Computed values

Ti2Pu2O5S2 in I4/mmm, No. 139; DFT-r2SCAN; Im ε_inter at ħω = 3 eV 1.6; Im ε_inter at ħω = 5 eV 6.8